DFT results

At the PBEsol ΔSCF on r²SCAN+rVV10 geometries level, a Se atom (bonded to 4 W of the surface) of reacted H2Se (split into Se (on W) and 2 × H (on W)) on bare W(110) (coverage 0.88 per nm²) (remark: not checked against measurements; other products may be lower) shows an E_B(Se 3d5/2) + Φ(adsorbate-free surface) − E_B(Se 3d5/2 of Se bonded to 2 H in gas-phase H2Se) of -3.03 eV.